crystal, space group, functional, remark, result
LaPtGa4, Cmcm, r2SCAN, "metallic, and in good metals electrons carry most of the heat", ratio of bulk to shear moduli (K/G) 1.92; longitudinal speed of sound 4.18 km s⁻¹; transverse speed of sound 2.32 km s⁻¹; mean acoustic wave velocity 2.58 km s⁻¹; Debye temp. 286 K; minimum lattice thermal conductivity κ_min 0.68 W/(m K)
Y3CF3, R-3, r2SCAN, -, DOS at the Fermi level 0.46 per eV per atom
YMgAl3, Cmcm, r2SCAN, -, DOS at the Fermi level 0.28 per eV per atom
La5YTe6, C2/m, r²SCAN+rVV10, -, ⟨q_Bader⟩(La) 1.48 e; ⟨q_Bader⟩(Y) 1.70 e; ⟨q_Bader⟩(Te) -1.51 e
hexagonal MnPtGa, -, r2SCAN, -, site-resolved magnetic moment (Mn) 4.04 μB; site-resolved magnetic moment (Pt) 0.13 μB; site-resolved magnetic moment (Ga) -0.06 μB
SrScPt2Ga, I-4m2, r2SCAN, -, orbital-resolved DOS at E_F for Sr 4d (eV⁻¹ per Sr atom) 0.47; orbital-resolved DOS at E_F for Sc 3d (eV⁻¹ per Sc atom) 0.68; orbital-resolved DOS at E_F for Pt 5d (eV⁻¹ per Pt atom) 0.20; orbital-resolved DOS at E_F for Ga 4s (eV⁻¹ per Ga atom) 0.055; orbital-resolved DOS at E_F for Ga 4p (eV⁻¹ per Ga atom) 0.67
CaIrZn3, P4/nmm, r2SCAN, -, L* value 82; CIE a* -4; b* (CIELAB color) 11; colour coordinate C* (CIELAB) 12
CeRuSiH, P4/nmm, r2SCAN, -, net spin moment 0.00 μB per atom
Rb4NiSbCl12, Cmmm, HSE06, -, calculated bandgap energy 1.20 eV
CaTi2O4-type MgCr2O4, -, r²SCAN+U, -, Cr NQCC (absolute value) 13.0 MHz; highest Cr NQR frequency 6.48 MHz
K2MoO3(SeO3), P2_1/c, r2SCAN, -, oxygen 2p occupation number per atom 4.8; barycentre of the filled part of the O 2p band referenced to the valence band edge E_v -2.14 eV
Tl2MnCl6, Fm-3m, r²SCAN+U+rVV10, -, EFG V_zz (Tl) 0.00 ×10²¹ V/m²; EFG V_zz (Mn) -0.006 ×10²¹ V/m²; (V_xx − V_yy)/V_zz at the Mn site 0.00; Mn NQCC (absolute value) 0.051 MHz; highest Mn NQR frequency 0.015 MHz; EFG V_zz (Cl) 18.1 ×10²¹ V/m²
RbBi(SeO4)2, P-3, r2SCAN, -, average volume of rubidium atoms by Bader partitioning 28.1 Å³; average volume of bismuth atoms by Bader partitioning 17.8 Å³; average volume of selenium atoms by Bader partitioning 8.7 Å³; average volume of oxygen atoms by Bader partitioning 18.2 Å³
HfZrPt, Fmmm, r2SCAN, -, saturation magnetisation μ_0M_s 0.025 T; spin polarization P at the Fermi energy -8 %
CaRh3Si2, Imma, r2SCAN, -, unscreened intraband plasma energy 4.41 eV; smallest principal Drude plasma energy ħω_p 2.13 eV; quasi-static Q_LSPR (−ε_1/ε_2) at 633 nm 0.07; solar absorptance of an opaque sample 43 %; visible light transmittance of a 10 nm film 30 %; ⟨ε_2^inter⟩ (800–2500 nm) 23
Ni3ZnB, P6_3/mmc, r2SCAN, -, ΔE_f -0.16 eV atom⁻¹